{"compound": "Ge vacancy near the GeO2/Ge(001) interface", "system": "5.1 Å from interface 1 into the Ge, bonded to 4 Ge atoms", "method": "HSE", "remark": "one site in one model; one charge is only metastable; a nearby site is lower; a lower state of another sort isn't counted; not converged with the cell's size; this method missed its lab check", "ε(-3/-4) − E_VBM, Ge [eV]": 1.00, "trap level depth E_c − E_t for the -3/-4 transition, relative to E_c of germanium [eV]": -0.34, "Fermi level above the amorphous GeO2 VBM at which charge states -3 and -4 have equal formation energy [eV]": 4.54, "separation between the amorphous GeO2 conduction-band edge and the -3/-4 trap level, E_C − E_t [eV]": 0.65}